Computed values

compound, case, method, remark, "integrated IR absorption intensity per cell, polarised along the surface normal [km/mol]"
α-cristobalite SiO2(101) with 4.9 single silanols per nm², "band of the bend of OH bonded to Si (the lower in wavenumber of 2 such; one mode per cell) at the reacting site after the step O-SiMe3* + SiH(NMe2)3 → O-SiH(NMe2)2* + SiMe3(NMe2) (earlier: SiMe3(NMe2) binds at O-H and loses NMe2 as HNMe2), 1.6 nm² cell", rev-vdW-DF2, not checked against measurements; the product may have lower forms, 15